First-principles data

Formula, Space group, Case, Theory, Remark, Result
Cu5Sn2S7, C2, "r2SCAN structure, axes b < c < a", HSE06 + Boltzmann transport with a constant mean free path, not checked against measurements, "orbital magnetoresistance with the field perpendicular to the current (three-axis average, field × mean free path = 100 T nm) 1.4 %; orbital magnetoresistance with the field perpendicular to the current (three-axis average, field × mean free path = 1000 T nm) 35 %; longitudinal orbital MR (three-axis average, field × mean free path = 100 T nm) 0.85 %; longitudinal orbital MR (three-axis average, field × mean free path = 1000 T nm) 20 %"
"amorphous C96H54 (a-C:H, [H] = 36 at.%)", -, one H2 molecule, transition-state theory on r2SCAN+rVV10, this method missed its lab check on average over such films; the glass is a bond-switching model; uncertain by an order of magnitude or more; a real film may be far more permeable, "log₁₀[P/(mol m⁻¹ s⁻¹ Pa⁻¹)] for the dilute gas at 25 °C, 5-cell median -25.3; log₁₀[P/(mol m⁻¹ s⁻¹ Pa⁻¹)] for the dilute gas at 200 °C, 5-cell median -20.9; log₁₀[P/(mol m⁻¹ s⁻¹ Pa⁻¹)] for the dilute gas at 400 °C, 5-cell median -18.6"
the Ir adatom on Ir/Si-terminated MnP-type IrSi(010), -, ideal cut, r²SCAN, "not checked against measurements; the perfect crystal would probably distort at 0 K; may include the magnetism of the slab's underside; uses lower magnetic states in which it wasn't relaxed; this ideal face wouldn't be stable in equilibrium; the crystal distorts easily, so it may depend on the cell; may not be converged with the cell's size", effective formation energy at 300 °C relative to the stoichiometric bulk crystal -0.01 eV
"a stack of α-In2Se3-type In2S3 (fourfold side up), α-In2Se3-type In2S3 (fourfold side down) and α-In2Se3-type In2S3 (fourfold side down) (bottom to top) in AcBbA BaAcB AbBcA stacking", -, "sites lettered from the bottom, anions in capitals", rev-vdW-DF2, not checked against measurements, lattice const. (fixed to the 1L value) 3.891 Å
"monoclinic HfO2, space group P21/c, with Lu on 12.5% and Ta on 12.5% of cation sites", -, "stress-free, one quasi-random Hf24Lu4Ta4O64 cell", r2SCAN+rVV10, -, mean Born charge of lutetium 3.84 e; mean Born charge of hafnium 5.17 e; mean Born charge of tantalum 6.20 e; mean Born charge of oxygen -2.57 e
reaction Ti(CH3CH(CH2)CH3)(N(CH3)2)2Cl* → Ti(N(CH3)2)2Cl* + CH3CH(CH2)CH3* on Al-terminated γ-TiAl(110), -, -, rev-vdW-DF2, this method missed its lab check; the program warned about an electronic state, reaction barrier measured from the adsorbed reactant 0.48 eV
homogeneous gas reaction ZnCl2 + CH3 → ZnCl + CH3Cl (abstraction route), -, -, PW6B95-D3(BJ)//ωB97X-D3(BJ), the same calculation in ωB97M-V missed its lab check on activation energies, "enthalpy of activation at 298 K (doublet pathway, from separated reactants) 79.2 kJ mol⁻¹"
clean TiN(100) surface, -, "reaction Ru(EtCp)(dmpd) → Ru(EtCp)* + dmpd* (Ru(EtCp)(dmpd) = (2,4-dimethylpentadienyl)(ethylcyclopentadienyl)ruthenium) at a full inhibitor layer of acetic acid (bound by AcOH → C2H3O2* + ½ H2; 5.6 per nm²), 1.78 nm² cell, gas at 10 Pa", transition-state theory on rev-vdW-DF2//r2SCAN+rVV10, "not checked against measurements; from a constrained structure, not a true saddle; its electronic state is in doubt; the final products' energy is unknown; with estimated vibrations", "log10(net TOF / s⁻¹) at 150 °C, without competing reactions -85.4; log10(net TOF / s⁻¹) at 250 °C, without competing reactions -69.4; log10(net TOF / s⁻¹) at 350 °C, without competing reactions -58.5"
the aqueous equilibrium [PtCl2(OH)2(H2O)2] + Cl⁻ + H⁺ ⇌ [PtCl3(OH)(H2O)2] + H2O, -, -, r2SCAN-D4/SMD//B3LYP-D4 with 12 explicit outer waters, "not checked against measurements, and ωB97M-V/SMD's mean absolute error on binding constants is 1.8 log units", log K value for the reaction at 25 °C 2.8
the reaction CH3OH* → CH2OH* + H* on Mo(110) precovered with 2.3 (Cp) per nm², -, 1.75 nm² cell, RPBE//rev-vdW-DF2, -, activation energy of the reverse reaction from the separately adsorbed products 1.10 eV
θ-Al2O3, C2/m, "vacancy of Al next to a vacancy of O, charge -2, spin 1/2, on the Al site with 4 O at a mean 1.77 Å and the O site with 3 Al at a mean 1.83 Å, about Cs symmetry, nucleus: Al with 6 O at 1.81 to 2.08 Å, part of the defect, 7.49 Å from the atom with the most spin", r2SCAN on HSE06 geometries, the isotropic part lacks core polarization, ²⁷Al Fermi contact coupling A_iso 0.44 MHz; ²⁷Al anisotropic hyperfine constant b (A∥ = a + 2b) 0.05 MHz
gaseous NbS, -, name: niobium monosulfide, ωB97M-V//ωB97X-D3(BJ), "the doublet is spin-contaminated, so the true gap may differ much", electronic energy of the S = 1/2 state relative to the S = 3/2 state 0.41 eV
gas-phase reaction SnMe3(vinyl) → SnMe3 + vinyl, -, -, PBE0-D3(BJ), not checked against measurements, "BDE_298 312.4 kJ mol⁻¹; ΔrS(298 K, 1 bar) 169 J/(mol K)"
TiSi2, Fddd, "randomly placed Si atoms on Ti sites, 11.9 per 100 lattice sites, or 36% of the Ti sites", PBEsol, "the lattice partly rebuilt itself on relaxing; a cell changed shape, which a film might not allow; not fully relaxed", "atomic RMSD from ideal lattice sites 0.44 Å; largest principal strain against the perfect crystal at equal volume (in any cell, uncertain by up to 2 points) 3.9 %"
CCH2CH2CH(O)CHC + O → CCH2CHCH(O)CHC + OH reaction with all species adsorbed on Ru(0001), -, -, harmonic transition-state theory on optB88-vdW//rev-vdW-DF2, the same calculation in rev-vdW-DF2 missed its lab check on barriers, log10 of the forward reaction rate per site in s⁻¹ at unit coverages and 200 °C -9.2; log10 of the forward reaction rate per site in s⁻¹ at unit coverages and 300 °C -5.2; log10 of the forward reaction rate per site in s⁻¹ at unit coverages and 400 °C -2.4; log10 of the backward rate constant in site⁻¹ s⁻¹ at 300 °C and unit coverages 3.7
SiH3(NEt2) adsorbed on bare Ir(111), -, "coverage 0.98 per nm², reacted: split into SiC4H10N (on Ir) and 3 × H (on Ir), 3 Si-H bonds opened", r2SCAN+rVV10, -, adsorption energy contribution from nonlocal vdW correlation -0.65 eV
Hf6NiSb2, P-62m, r2SCAN structure, PBEsol + Boltzmann transport with a constant relaxation time, the same calculation in r2SCAN missed its lab check on Hall coefficients for a constant mean free path; so anisotropic that a polycrystal's value can lie far from the mean, "ordinary R_H (B ∥ a, B → 0, 295 K) -1.60 ×10⁻¹⁰ m³/C; ordinary weak-field Hall coefficient at 295 K with the field along the c axis (negative for electron-like carriers) 44.4 ×10⁻¹⁰ m³/C; 295 K ordinary Hall coeff. (low field, avg. over directions, − for electrons, + for holes) 13.7 ×10⁻¹⁰ m³/C"
amorphous 3:2:1 indium-gallium-zinc oxide, -, "O atom (bonded to 1 In, 2 Ga and 1 Zn at 1.99 to 2.19 Å), defect-free, quenched sample 2", HSE06 on r2SCAN geometries, such values missed their lab check; a learned potential made the glass, nuclear quadrupole coupling constant C_Q of ¹⁷O 3.60 MHz
solid AgCl, Fm-3m, etch reaction AgCl(s) + CH4(g) → Ag(CH3)(g) + HCl(g), RPBE//r2SCAN+rVV10, only r2SCAN+rVV10 has a lab check's verdict, energy of the overall reaction per atom removed 2.39 eV
W(110) with a terrace F density of 3.5 per nm², -, "etch step *WO + *F → WOF(g) (the W is an adatom, and takes F from the terrace), 1.13 nm² cell", transition-state theory on r2SCAN+rVV10, not checked against measurements; a higher saddle may lie on the way; the products lie above the transition state; the saddle may be that of another motion, log10 of the barrier-crossing rate constant in s⁻¹ at 25 °C 5.1; log10 of the barrier-crossing rate constant in s⁻¹ at 250 °C 8.5; log10 of the barrier-crossing rate constant in s⁻¹ at 600 °C 10.2
the aqueous equilibrium [Cu(H2O)4]⁺ + C3H3N2⁻ ⇌ [Cu(C3H4N2)(OH)] + 3 H2O, -, "ligand, in any protonation state: pyrazole", PBE0-D3(BJ)/SMD//B3LYP-D4 with 12 explicit outer waters, the same calculation in ωB97M-V/SMD missed its lab check; the method's mean absolute error on like measurements is 2.2 log units, base-10 logarithm of the binding constant K at 25 °C 11.6
the aqueous equilibrium [Pb(H2PO4)(H2O)4]⁺ ⇌ [Pb(HPO4)(H2O)3] + H2O + H⁺, -, "ligand, in any protonation state: phosphate", LC-ωPBE-D3(BJ)/SMD//B3LYP-D4 with no outer waters and a literature proton hydration energy, the same calculation in ωB97M-V/SMD missed its lab check; the method's mean absolute error on like measurements is 4.1 log units, "dissociation constant (pKa, 25 °C) 3.3"
Ga-Zn-O in the amorphous phase (Ga:Zn at. ratio 1:5), -, "Ga atom (bonded to 4 O at 1.81 to 1.90 Å), defect-free, quenched sample 2", r2SCAN with semicore states, such values missed their lab check; a learned potential made the glass, gallium-71 quadrupolar coupling C_Q -19.0 MHz
fivefold-coordinated site on GaF3(01-12), -, "ligand transfer F* + BCl3 → Cl* + BFCl2, which hands Cl to a top Ga atom (originally bonded to 5 F), 2.01 nm² cell", ωB97M-V//r2SCAN+rVV10, r2SCAN+rVV10 missed its lab check on barriers; a lower path may exist; the saddle may be that of another motion, activation barrier relative to the adsorbed state 0.13 eV; transition-state energy relative to the separated reactants -1.00 eV; energy barrier of the back reaction from the adsorbed products 0.07 eV
F_O defect in amorphous InGaZnO4 with a low mass density of 4.75 g cm⁻³, -, "at an O site originally bonded to Ga at 1.88 Å, In at 2.10 Å, In at 2.22 Å, Zn at 2.47 Å, Fermi level at the conduction band minimum, against ½F2 and ½O2", HISS, a learned potential made the glass; not checked against measurements; one site in one model; may include the glass's own relaxation, formation energy in charge state +1 -0.23 eV; formation energy in charge state -1 0.04 eV
(101)-oriented α-cristobalite SiO2 with 4.9 single surface silanol groups per square nanometer, -, "etch step (*NH)(*O)2SiF + HF(g) + H2O(g) → (*NH)(*O)SiF2 + *OH + H2O(g) (HF breaking the Si-O back bond, with H2O as the proton's relay; NH in place of one of the site's O neighbours), 1.63 nm² cell", HSE06-D3(BJ)//r2SCAN+rVV10 with a CCSD(T) cluster correction, r2SCAN+rVV10 missed its lab check on barriers, activation barrier relative to the adsorbed reactants 1.20 eV; transition-state energy relative to the separated reactants 0.13 eV; energy barrier for the back reaction from the adsorbed product complex 0.54 eV
wurtzite GaN, P6_3mc, "B_{Ga}-Zn_{Ga} pair, charge -1, C1 symmetry, local vibrational mode: the 4th highest of 8, mostly of atoms other than the defect's B, in a phonon gap", r²SCAN, "its lab check passed, but had no case like this", mode frequency (harmonic) 517 cm-1; harmonic local-mode frequency with boron-10 substituted for the defect's boron-11 atom 517 cm-1
gas-phase reaction e + TiCl4 → TiCl3 + Cl⁺ + 2e, -, -, ωB97M-V//ωB97X-D3(BJ), not checked against measurements, thermochemical threshold E_th(0 K) 16.60 eV
full-Heusler LiIrGa2, -, -, LAK, not checked against measurements, ρ₀λ product (constant mean free path approximation) 8.44 ×10⁻¹⁶ Ω m²
gas-phase dissociative ionization e⁻ + Fe(CO)3(NMe3) → Fe(CO)2(NMe3)⁺ + CO + 2 e⁻, -, -, r2SCAN-D4//ωB97X-D3(BJ), not checked against measurements; a ground state's spin is unsure, thermochemical threshold E_th(0 K) 8.23 eV
the aqueous equilibrium [Hf(OH)6]²⁻ + H4SiO4 ⇌ [Hf(H3SiO4)(OH)5]²⁻ + H2O, -, "ligand, in any protonation state: silicate", PBE0-D3(BJ)/SMD//B3LYP-D4 with no outer waters, "not checked against measurements, and ωB97M-V/SMD's mean absolute error on binding constants is 8.1 log units", log K value for the reaction at 25 °C 9.1
the reaction Rh(Me-amd)* → Rh* + Me-amd* on Rh(111), -, "Me-amd: N,N'-dimethylacetamidinate", harmonic transition-state theory on optB88-vdW//rev-vdW-DF2, the same calculation in rev-vdW-DF2 missed its lab check on barriers; the saddle has no imaginary mode on a rigid slab, log10(k_f/s⁻¹) at 200 °C 11.9; log10(k_f/s⁻¹) at 300 °C 12.1; log10(k_f/s⁻¹) at 400 °C 12.2; log10 of the backward rate constant in site⁻¹ s⁻¹ at 300 °C and unit coverages 11.7